{"formula": "atomistic model 2 of GeO2 on the (001) surface of germanium", "case": "Ge atom (bonded to 3 Ge at 2.46 to 2.51 Å; 0.0 Å from the defect's centre; 2.0 Å into the Ge from the interface) at a Ge dangling bond (backed by three Ge) (charge -1; 2.0 Å into the Ge from the interface) in a stack", "xc": "r2SCAN ΔSCF on HSE06 geometries", "remark": "atoms' shifts narrowly missed their lab check; one small model of the interface", "core-level Ge 2p binding-energy shift (relative to the same atom without the defect) [eV]": -1.01}
{"formula": "clean Cu(100) surface", "case": "recoil ejection of Cu from the surface, one trajectory, outermost Cu atom holding 8 Cu-Cu bonds to the surface given 8.799 eV at 50° from the outward surface normal, random unshadowed azimuth, cell area 1.01 nm², T = 0 K", "xc": "r2SCAN molecular dynamics", "remark": "may be off, as the trajectory didn't conserve energy well", "force pulling the Cu back (at 128.06 fs) [eV/Å]": 1.06, "force pulling the Cu back (at 164.03 fs) [eV/Å]": 0.43}
{"formula": "reaction [CoCl2]2(g) + 8 SiHCl3(g) → Co2Si(s) + 7 SiCl4(g) + 4 H2(g)", "xc": "ωB97M-V with measured sublimation enthalpies and rev-vdW-DF2's formation energy of the solid", "remark": "this method missed its lab check", "reaction enthalpy at 298 K [eV]": -4.96}
{"formula": "dissociation of Rh(cyclo[C(CH2)CHCHCHCH])(CHD)* into Rh(CHD)* and cyclo[C(CH2)CHCHCHCH]* on the Rh(100) surface", "case": "chd: 1,3-cyclohexadiene", "xc": "harmonic transition-state theory on r2SCAN+rVV10//rev-vdW-DF2", "remark": "the same calculation in rev-vdW-DF2 missed its lab check on barriers; an adsorbate's ring lies on the surface, and has nearly left its metal", "log10 of the forward rate constant in s⁻¹ (200 °C)": 11.1, "log10 of the forward rate constant in s⁻¹ (300 °C)": 11.4, "log10 of the forward rate constant in s⁻¹ (400 °C)": 11.5}